Computed values

Formula; Symmetry; System; Theory; Volume per atom [Å^3/atom]
Rb2CaCl2Br2; I4/mmm; -; r2SCAN+rVV10; 34
Pb2SnSSe2; P-3m1; -; BEEF-vdW; 29
orthorhombic TiSi3C4; Pmm2, #25; -; GGA-PBEsol; 11
orthorhombic ScAl2Si; Cmcm, #63; -; AM05; 17
1T-HfSe2; P-3m1, #164; P = 1 GPa; rVV10; 25
orthorhombic Zr2VB4; Immm, #71; -; r2SCAN+rVV10; 11
tetragonal CoNi2MgC; P4/mmm, #123; -; rVV10; 11
Mg3MoO6; R3; -; GGA-PBEsol; 10
triclinic Cs3RbH4Se4; P1, #1; -; HSE06 hybrid DFT; 34
rhombohedral MgGeN2; R-3m, #166; +0.5% [11-20] uniaxial strain; GGA-PBEsol; 9
Mg3Y; Pm-3m; -; WC; 25
orthorhombic Ca2Si3; Immm, #71; -; HISS; 21